1. Si dangling bond (backed by two N and one O) with added OH near the interface of Si2N2O on Si(001), 3.5 angstroms inside the Si<sub>2</sub>N<sub>2</sub>O (amorphous) from interface 1: DFT-HSE06 (remark: one site in one model; the site was built around H, so may be tight; a lower structure may be missing; not checked against measurements) dissociation energy into the defect plus a free OH radical (positive if bound), charge 0 conserved 5.50 eV, binding energy (positive if bound) relative to a free OH radical (Fermi level at the VBM of Si) 5.50 eV, binding energy (positive if bound) relative to a free OH radical (Fermi level at mid-gap of Si) 5.50 eV, binding energy (positive if bound) relative to a free OH radical (Fermi level at the CBM of Si) 5.50 eV
2. Si dangling bond (backed by one Ge, one O and one Si) with added OH near the interface of HfO2/SiO2 on Si0.75Ge0.25(001) strained to Si, 0.6 Å below interface 1 on the Si<sub>0.75</sub>Ge<sub>0.25</sub> side, top SiO<sub>2</sub>/Si<sub>0.75</sub>Ge<sub>0.25</sub>(001) interface: DFT-r2SCAN (remark: one site in one model; the site was built around H, so may be tight; a lower structure may be missing; not checked against measurements) dissociation energy into the defect plus a free OH radical (positive if bound), charge 0 conserved 4.94 eV, binding energy (positive if bound) relative to a free OH radical (Fermi level at the VBM of Si0.75Ge0.25) 4.94 eV, binding energy (positive if bound) relative to a free OH radical (Fermi level at mid-gap of Si0.75Ge0.25) 4.94 eV, binding energy (positive if bound) relative to a free OH radical (Fermi level at the CBM of Si0.75Ge0.25) 4.94 eV